Computed values

Within PBEsol, La4N2O3 in C2/m is found to have a directionally averaged hole effective mass (harmonic mean) of 1.286 mₑ, a G_H of 37.20 GPa, a Hill Young's modulus E_H of 98.44 GPa, a Poisson's ratio ν_H in the Hill approximation of 0.323 and a longitudinal wave speed c_L in a polycrystal of 4.793 km/s.